Computed values

| Formula | Space group | Case | expt. | Functional | Remark | Formation energy from the elements [eV/atom] |
|---|---|---|---|---|---|---|
| rock-salt InN | Fm-3m | started as Pmmn | InN (P63mc): formation enthalpy = -17 kJ/mol | PBE+D3 | doubtful: it includes the strain energy of another functional's geometry | 0.24 |